Compound  Symmetry  Case  Theory  Remark  Surface energy [J/m2]  expt.
BaCaZnAs2  Cmc21  (110) face, 4.2 Å thick film  HSEsol  doubtful: it includes the strain energy of another functional's geometry  0.73  -
tetragonal Heusler MnRh2Sb  -  (100) face, 6.1 Å thick film  MACE-MPA-0 (machine-learned potential)  -  1.20  -
Sc6ZnTe2  P-62m  (10-10) face, 13.3 Å thick film  HSE06  doubtful: it includes the strain energy of another functional's geometry  0.88  -
BaZrP2  R-3m  (11-20) surface, 5.9 Å film  HSE06  doubtful: it includes the strain energy of another functional's geometry  0.99  -
KRuPb2O6  P21/c  (010) surface, 12.5 Å film  PBEsol  -  0.30  -
NbPtAu  Cmcm  (001) face, 11.6 Å thick film  optB88-vdW  doubtful: it includes the strain energy of another functional's geometry  2.12  -
AgZnInTe3  Cm  (010) surface, 4.5 Å film  HSE06  -  0.19  -
V2CuGa  P21/m  (010) face, 9.4 Å thick film  vdW-DF2  doubtful: it includes the strain energy of another functional's geometry  1.41  -
SrNi2Si2N  I4/mmm  (100) face, 7.6 Å thick film  PET-OMat-S (machine-learned potential)  -  1.28  -
Sc5Ru4Au  P4/mmm  (110) face, 9.1 Å thick film  r2SCAN  -  1.93  -
LaNiAgSi2  P4/nmm  (100) face, 6.3 Å thick film  r²SCAN+rVV10  -  1.69  -
LaScGa2  Fm-3m  (110) face, 12.5 Å thick film  HSE06  doubtful: it includes the strain energy of another functional's geometry  1.00  -
La2AgF8  C2/m  (010) face, 11.3 Å thick film  PBEsol  -  0.38  -
ZrTi2In5  I4/mmm  (100) face, 4.3 Å thick film  HSEsol  doubtful: it includes the strain energy of another functional's geometry  1.46  -
Ti2IrSi2  P4/mbm  (100) face, 12.2 Å thick film  LDA  doubtful: it includes the strain energy of another functional's geometry  2.57  -
Hf2PdCu2  P4/mbm  (101) face, 12.3 Å thick film  r²SCAN+SOC  doubtful: it includes the strain energy of another functional's geometry  2.00  -
Ni6In2N  Fm-3m  (111) face, 4.3 Å thick film  N12  doubtful: it includes the strain energy of another functional's geometry  1.49  -
Nb2Co3Cu  Ama2  (010) surface, 8.2 Å film  PBEsol  -  2.68  -
V5Al  Cmmm  (100) face, 4.3 Å thick film  PBEsol  -  2.53  -
Pt2NiZn  I4/mmm  (100) face, 3.9 Å thick film  r²SCAN+SOC  -  1.98  -
Sr2CdO3  P-3m1  (10-10) face, 12.3 Å thick film  SCAN+rVV10  doubtful: it includes the strain energy of another functional's geometry  1.55  -
Ta4VGe3  I4/mcm  (101) surface, 11.1 Å film  PET-OMAD-S (machine-learned potential)  -  2.16  -
In4GaTe3Se2  R3m  (010) face, 4.2 Å thick film  PET-MAD-S 1.6 (machine-learned potential)  -  0.16  -
face-centered cubic Pd  -  (111) face, 4.5 Å thick film  MEAM (force field)  -  1.43  Pd (fcc, Fm-3m): mean surface energy = 2.1 J/m²
ordered In0.6Ga0.4Te  I4/mmm  (110) face, 12.1 Å thick film  PET-MAD-S 1.6 (machine-learned potential)  -  0.20  -
TiMo8  I4/mmm  (100) surface, 9.4 Å film  r²SCAN+SOC  -  3.64  -
In2GaAs3  Cmc21  (100) face, 12.3 Å thick film  PBEsol  -  0.49  -
HfRhPtIn  I-4m2  (100) surface, 6.3 Å film  r2SCAN  -  1.79  -
ordered TlCl0.6Br0.4  C2/m  (010) face, 4.4 Å thick film  r2SCAN  -  0.12  -
hcp Sn  -  (10-11) face, 10.2 Å thick film  HSE06  doubtful: it includes the strain energy of another functional's geometry  0.36  Sn (phase not stated): mean surface energy = 0.685 J/m² (at high temperature, zero creep)
HfRhGe  P-62m  (10-10) surface, 22.7 Å film  MS-B86bl  doubtful: it includes the strain energy of another functional's geometry  2.39  -
Ta2Nb  I4/mmm  (100) face, 9.8 Å thick film  MACE-MPA-0 (machine-learned potential)  -  2.42  -